formula; method; remark; thermodynamic threshold energy at 0 K [eV]
dissociative electron attachment to gas-phase MgClBr yielding MgBr⁻ + Cl; CCSD(T)//ωB97X-D3(BJ); not checked against measurements; 3.05
gas-phase dissociative electron attachment e⁻ + AlCl2(OMe) → AlCl2⁻ + OCH3; CCSD(T)//ωB97X-D3(BJ); not checked against measurements; 2.58